Simulation summary

Q: What does r2SCAN give for trigonal ThZnAs2 (space group P3m1, #156)?
A: The ρ_calc is 7.14 g/cc, the signed distance to the hull of all other phases (positive above) is 138 meV/atom and the cohesive energy E_c is 4.15 eV/atom.

Task: estimate the PBEsol result for hexagonal YPdAl.
Answer: ρ_calc 6.35 g/cc and total density of states (TDOS) at E_F 0.72 per eV per atom

Q: What does r2SCAN give for hexagonal Ca2Pt3Sn (space group P6/mmm, #191)?
A: The ρ_calc is 9.63 g/cc, the cohesive energy E_c is 4.84 eV/atom and the total density of states (TDOS) at E_F is 0.80 per eV per atom.

Q: What does r2SCAN give for Co3Ni3Pt2 (space group R-3m)?
A: The ρ_calc is 12.89 g/cc, the cohesive energy E_c is 5.02 eV/atom and the total density of states (TDOS) at E_F is 0.844 per eV per atom.

Q: What does r2SCAN give for orthorhombic SrSi (space group Immm, #71)?
A: The ρ_calc is 3.43 g/cc and the cohesive energy E_c is 3.73 eV/atom.
In experiments on SrSi (CrB type (CaSi isotype), Cmcm), the density is 3.47 g/cm³ (single crystal, X-ray density).

Task: estimate the r2SCAN+U result for triclinic MgNi2O5 (space group P-1, #2).
Answer: ρ_calc 4.68 g/cc

Q: What does r2SCAN give for hexagonal HfPdGe (space group P-62m, #189)?
A: The ρ_calc is 11.75 g/cc, the signed distance to the hull of all other phases (positive above) is 37 meV/atom, the cohesive energy E_c is 5.60 eV/atom and the total density of states (TDOS) at E_F is 0.25 per eV per atom.

Q: What does r2SCAN give for trigonal Mn3Zn2Al (space group P-3m1, #164)?
A: The ρ_calc is 6.33 g/cc, the signed distance to the hull of all other phases (positive above) is 36 meV/atom, the cohesive energy E_c is 2.85 eV/atom and the total density of states (TDOS) at E_F is 0.32 per eV per atom.

Q: What does PBE give for tetragonal Na3SbS4 (space group P-421c, #114)?
A: The ρ_calc is 2.75 g/cc, the signed distance to the hull of all other phases (positive above) is 4 meV/atom and the cohesive energy E_c is 3.05 eV/atom.

Q: What does r2SCAN+rVV10 give for cubic Ho2CdS4 (space group Fd-3m, #227)?
A: The ρ_calc is 5.47 g/cc and the signed distance to the hull of all other phases (positive above) is 4 meV/atom.
In experiments on it, the density is 5.28 g/cm³ (spinel, directly measured density).

Q: What does r2SCAN+U give for rhombohedral Mn3TiO6 (space group R3, #146)?
A: The ρ_calc is 4.84 g/cc and the signed distance to the hull of all other phases (positive above) is 30 meV/atom.

Task: estimate the rev-vdW-DF2 result for monoclinic MgCl2·H2O (space group P21, #4).
Answer: ρ_calc 2.07 g/cc and signed distance to the hull of all other phases (positive above) 13 meV/atom

Task: estimate the r2SCAN+rVV10 result for monoclinic SiPS2 (space group P2/m, #10).
Answer: ρ_calc 2.21 g/cc and cohesive energy E_c 4.14 eV/atom

Task: estimate the r2SCAN result for tetragonal VNi3 (space group I4/mmm, #139).
Answer: ρ_calc 8.66 g/cc, signed distance to the hull of all other phases (positive above) 23 meV/atom, cohesive energy E_c 4.86 eV/atom and total density of states (TDOS) at E_F 0.53 per eV per atom

Task: estimate the r2SCAN result for hexagonal Li2CuN (space group P6/mmm, #191).
Answer: ρ_calc 3.54 g/cc, cohesive energy E_c 3.29 eV/atom and total density of states (TDOS) at E_F 0.04 per eV per atom

Q: What does r2SCAN+rVV10 give for BaSi3P2S4 (space group C2/c)?
A: The ρ_calc is 3.02 g/cc, the signed distance to the hull of all other phases (positive above) is 38 meV/atom and the cohesive energy E_c is 4.54 eV/atom.

Q: What does r2SCAN give for rhombohedral KBiFeOsO6 (space group R3, #146)?
A: The ρ_calc is 7.81 g/cc.

Q: What does PBE give for tetragonal KCaFe4As4 (space group P4/mmm, #123)?
A: The ρ_calc is 5.31 g/cc, the signed distance to the hull of all other phases (positive above) is 0 meV/atom, the cohesive energy E_c is 3.85 eV/atom and the total density of states (TDOS) at E_F is 0.56 per eV per atom.

Task: estimate the r2SCAN+rVV10 result for HgPtS2 (space group C2/m).
Answer: ρ_calc 8.93 g/cc and cohesive energy E_c 3.59 eV/atom

Task: estimate the r2SCAN+rVV10 result for monoclinic Na2LaSbSe4 (space group P2/m, #10).
Answer: ρ_calc 4.84 g/cc, signed distance to the hull of all other phases (positive above) 21 meV/atom and cohesive energy E_c 3.87 eV/atom

Q: What does r2SCAN give for rhombohedral ThTa4C5 (space group R-3m, #166) (treated as non-magnetic)?
A: The ρ_calc is 13.75 g/cc, the cohesive energy E_c is 8.18 eV/atom and the total density of states (TDOS) at E_F is 0.304 per eV per atom.

Task: estimate the PBE result for KI (space group I41/amd).
Answer: ρ_calc 2.75 g/cc, signed distance to the hull of all other phases (positive above) 124 meV/atom and cohesive energy E_c 2.47 eV/atom
When KI (NaCl structure, Fm-3m) is measured, the cohesive energy is 2.71 eV per atom. When KI (cubic, Fm-3m) is measured, the density is 3.128 g/cm³ (single crystal, 300 K).

Q: What does r2SCAN+U+rVV10 give for orthorhombic LaMoO3 (space group Pnma, #62)?
A: The ρ_calc is 7.04 g/cc and the signed distance to the hull of all other phases (positive above) is -89 meV/atom.

Task: estimate the r2SCAN result for tetragonal Ta3Co2Ni4Ga3 (space group I4/mmm, #139) (treated as non-magnetic).
Answer: ρ_calc 11.86 g/cc, cohesive energy E_c 5.34 eV/atom and total density of states (TDOS) at E_F 0.948 per eV per atom

Q: What does r2SCAN give for trigonal LiAl(CO3)2 (space group P-31c, #163)?
A: The ρ_calc is 2.88 g/cc and the cohesive energy E_c is 5.83 eV/atom.

Task: estimate the r2SCAN+U result for tetragonal FeCrTeO6 (space group P42nm, #102).
Answer: ρ_calc 5.76 g/cc and signed distance to the hull of all other phases (positive above) 2 meV/atom

Q: What does r2SCAN+rVV10 give for monoclinic NaGeO2(OH) (space group P21, #4)?
A: The ρ_calc is 3.48 g/cc and the cohesive energy E_c is 4.39 eV/atom.

Q: What does r2SCAN give for orthorhombic KPS3 (space group Immm, #71)?
A: The ρ_calc is 2.08 g/cc, the signed distance to the hull of all other phases (positive above) is -44 meV/atom and the cohesive energy E_c is 3.41 eV/atom.

Q: What does r2SCAN give for orthorhombic CsLu2F7 (space group Cmmm, #65)?
A: The ρ_calc is 6.00 g/cc, the signed distance to the hull of all other phases (positive above) is 0 meV/atom and the cohesive energy E_c is 5.65 eV/atom.

Task: estimate the r2SCAN result for monoclinic BeH(BH4) (space group C2, #5).
Answer: ρ_calc 0.68 g/cc and cohesive energy E_c 3.20 eV/atom

Task: estimate the r2SCAN+rVV10 result for Pb2Sb2Te5 (space group P-3m1).
Answer: ρ_calc 7.17 g/cc, signed distance to the hull of all other phases (positive above) 10 meV/atom and cohesive energy E_c 2.98 eV/atom

Task: estimate the r2SCAN result for cubic Be7BP3 (space group I213, #199).
Answer: ρ_calc 2.22 g/cc and cohesive energy E_c 4.07 eV/atom